Computed values

Crystal; Symmetry; Case; Method; Remark; Result; measured
Ba2S3Sr; Immm; -; vdW-DF3-opt2; doubtful: it includes the strain energy of another functional's geometry; formation energy -2.30 eV/atom; -
Ag3F8; P21/c; Hg substituting for Ag (site 1 of 2), 16.7% Hg; r2SCAN; -; electronic DOS in a window of about ±0.4 eV centered on the Fermi energy 0.192 states/eV per atom; -
GeO4Rh; Cmmm; -; PBEsol; -; frequency of the lowest Γ-point optical mode (negative values denote imaginary frequencies) 127.9 cm-1; -
ordered Sc0.5Al0.5N; Pm; Si_Al (site 3 of 4), 1 of 8 replaced; r2SCAN+D3(BJ); -; substitutional energy 1.71 eV; -
Au2CaGaGe; P4/nmm; -; LDA; -; electronic DOS in a window of about ±0.4 eV centered on the Fermi energy 0.410 states/eV per atom; -
Co2NiPt6; Fmmm; -; LDA; -; "electronic DOS in a window of about ±0.4 eV centered on the Fermi energy 1.268 states/eV per atom; spin polarization near the Fermi level -35.54 %; highest spin moment of any atom 1.949 Bohr magnetons"; -
NTa2; P-31m; Ga_Ta, 5.56% Ga substitution; r2SCAN; -; electronic DOS in a window of about ±0.4 eV centered on the Fermi energy 0.323 states/eV per atom; -
CuIr2Zn; P4mm; (1 1 0) surface, 7.7 Å thick film; BEEF-vdW; -; WF 5.18 eV; -
Cs3SbTe3; R3m; Ge_Sb, 1 of 4 replaced; HSE06; -; "calculated largest spacing between adjacent energy levels near the Fermi level 1.098 eV; calculated energy gap between occupied and unoccupied states 1.098 eV; total spin magnetic moment of the cell 1 Bohr magnetons; highest spin moment of any atom 0.191 Bohr magnetons"; -
Y6Te3Se2; C2/m; S substituting for Se, 1 in 6; PBEsol; -; electronic DOS in a window of about ±0.4 eV centered on the Fermi energy 0.612 states/eV per atom; -
WMo2Cr; F-43m; -; MACE-MPA-0 (machine-learned potential); -; "Hill shear modulus 118.3 GPa; Hill-averaged Young's modulus 316.7 GPa; C11 545.4 GPa; C12 217.5 GPa; C44 94.85 GPa; polycrystalline Poisson's ratio ν (Hill average) 0.339"; -
1T-S2Ti; -; Pd_Ti, 1 of 9 replaced; HSEsol; -; "calculated largest spacing between adjacent energy levels near the Fermi level 0.680 eV; calculated energy gap between occupied and unoccupied states 0.680 eV"; undoped S2Ti (C6, P-3m1): optical gap 0.7 eV (298 K, Ti1+xS2, x near 0)
AgBi2FO3; P21/m; -; PBEsol; -; "hole eff. mass (directional harmonic avg.) 0.981 m_0; Hill shear modulus 22.42 GPa; Hill-averaged Young's modulus 59.18 GPa; polycrystalline Poisson's ratio ν (Hill average) 0.320; longitudinal wave speed cL in a polycrystal 3.117 km s⁻¹"; -
Sb4Te3; R-3m; Ga_Sb (6-fold site), 1 of 16 replaced; PBEsol; -; substitutional energy -0.18 eV; -
CaFe3O4; Pm-3m; -; r2SCAN; -; V/N 10.7 Å³ per atom; -
Ca2Pd3Sn2; R3m; Na_Ca (11-fold site), 25% Na substitution; r2SCAN+SOC; -; electronic DOS in a window of about ±0.4 eV centered on the Fermi energy 0.461 states/eV per atom; -
MgO3Zn2; C2221; Al_Mg, 1 of 8 replaced; r2SCAN+D3(BJ); -; substitutional energy -0.31 eV; -
LaNi2ScSn2; P-3m1; -; PBEsol; -; V/N 20.3 Å³ per atom; -
Au2Cu; P-62m; (10-10) surface, 19.5 Å thick film; PBEsol; -; calculated band gap 0.00 eV; -
Mo2OsTe4; P-1; -; mBEEF; doubtful: it includes the strain energy of another functional's geometry; formation energy -0.28 eV/atom; -
Fe5Si3U; P4/mmm; V_Fe^{×} (14-fold site), 36-site supercell, all Δμ = 0 relative to the elemental phases; MACE-MPA-0 (machine-learned potential); -; defect formation energy 1.68 eV; -
pyrite-type O2Pb; Pa-3; Se_Pb, 1 of 8 replaced; SCAN; -; substitutional energy 1.65 eV; -
Cu5In; Cmmm; -; HSE06; doubtful: it includes the strain energy of another functional's geometry; formation energy -0.01 eV/atom; -
Cu3O5Sr2; Cmmm; Lu_Sr, 1 of 8 replaced; r2SCAN; -; substitutional energy -1.95 eV; -